Simulation summary

tetragonal CoCu5 in No. 123, uniaxial strain ε = +1.5% along [001] / MEAM (force field) / ΔE vs. the undeformed cell: 0.745 meV atom⁻¹ / σ (uniaxial, tension positive): 1.368 GPa
trigonal ordered In0.25Ga0.75P in No. 156, biaxially strained by -1.2% in the (10-10) plane / LDA / ΔE vs. the undeformed cell: 3.514 meV atom⁻¹ / mean in-plane stress (negative in compression): -2.172 GPa
triclinic CaO5PbZr in No. 2, uniaxial strain ε = +1.2% along [100] / PET-OMAD-S (machine-learned potential) / ΔE vs. the undeformed cell: 0.861 meV atom⁻¹ / σ (uniaxial, tension positive): 1.616 GPa
orthorhombic diindium trisulfide (In2S3) in No. 44, uniaxial strain ε = +2% along [100] / SevenNet-l3i5 (machine-learned potential) / ΔE vs. the undeformed cell: 1.750 meV atom⁻¹ / σ (uniaxial, tension positive): 0.988 GPa